1. Co7Ir [P-6m2, #187]: PET-OMat-S (machine-learned potential) Hill shear modulus 101.7 GPa, aggregate Young's modulus Y (VRH) 257.4 GPa, c11 343.8 GPa, c12 127.6 GPa, c13 92.83 GPa, c33 338.3 GPa
2. MnFePt [Cm]: PET-OMat-S (machine-learned potential) (remark: doubtful) Hill shear modulus 53.71 GPa, aggregate Young's modulus Y (VRH) 144.2 GPa, largest normal-mode wavenumber at the simulation cell's Brillouin-zone center 271.7 cm-1, Poisson's ratio (Voigt–Reuss–Hill average) 0.342, polycrystalline longitudinal sound velocity 4.300 km/s, aggregate shear-wave velocity V_S 2.105 km/s
3. Ti6PtPd [P4/mmm]: PET-OMat-S (machine-learned potential) Hill shear modulus 25.27 GPa, aggregate Young's modulus Y (VRH) 71.07 GPa, c11 162.3 GPa, c12 113.1 GPa, c13 111.5 GPa, c33 142.9 GPa
4. CdMnSe2 [R3m, #160]: PET-OMat-S (machine-learned potential) (remark: not the ground state) Hill shear modulus 12.80 GPa, aggregate Young's modulus Y (VRH) 35.12 GPa, c11 67.41 GPa, c12 38.00 GPa, c13 32.58 GPa, c33 68.97 GPa